Computed values

cubic Mo₃Si in Pm3̄n, cubic, Bi diffusion by exchange with a vacancy, substitutional on the Mo site, paired with V_Mo / optB86b-vdW on r2SCAN geometries (remark: not checked against measurements) / solute-vacancy binding energy (positive if they attract) 2.19 eV
NiSi2 in Fm-3m, Rh migration by the vacancy mechanism, on Ni's site, paired with a vacancy of Ni / optB86b-vdW on r2SCAN geometries (remark: not checked against measurements) / solute-vacancy binding energy (positive if they attract) 0.01 eV
NbN in P-6m2, Sb migration by the vacancy mechanism, on Nb's site, paired with a vacancy of Nb / PBEsol on r2SCAN geometries (remark: not checked against measurements) / solute-vacancy binding energy (positive if they attract) 0.27 eV
cubic TiN in Fm3̄m, cubic, Bi diffusion by exchange with a vacancy, substitutional on the N site, paired with V_N / RPBE on r2SCAN geometries (remark: not checked against measurements) / solute-vacancy binding energy (positive if they attract) 0.28 eV